First-principles data

At the r2SCAN level, FePt2B (Pnma) (remark: doubtful: it includes the strain energy of another functional's geometry) shows a formation energy from the elements of -0.18 eV per atom.